[r2SCAN meta-GGA] EuRh2As2 (space group I4/mmm): net magnetic moment μ = 0.00 μB per atom
[r2SCAN meta-GGA] LuRhH3 (space group #129): net magnetic moment μ = 0.00 μB per atom
[HSE06 hybrid DFT] AcCuMgSe3 (space group #63): net magnetic moment μ = 0.00 μB per atom
[r2SCAN+rVV10] Ca2AuSb (space group #63): net magnetic moment μ = 0.00 μB per atom
[r2SCAN meta-GGA] Cs3SbS2F4 (space group C2): net magnetic moment μ = 0.00 μB per atom
[DFT-LDA] EuIrGaSn (space group #38): net magnetic moment μ = 1.72 μB per atom
[r2SCAN meta-GGA] Ba3La4O9 (space group #146): net magnetic moment μ = 0.00 μB per atom
[r2SCAN+rVV10] Mg2MnC2 (space group #164): net magnetic moment μ = 0.43 μB per atom
[r2SCAN meta-GGA] Na3Fe4O8 (space group #1): net magnetic moment μ = 0.07 μB per atom
[r2SCAN meta-GGA] GdPtCu3Be (space group #160): net magnetic moment μ = 0.00 μB per atom
[r2SCAN meta-GGA] Li2Dy3Mg4Ge5 (space group R-3m) (remark: 4f moments left out): net magnetic moment μ = 0.00 μB per atom
[r2SCAN meta-GGA] Na2PtS2 (space group Immm): net magnetic moment μ = 0.00 μB per atom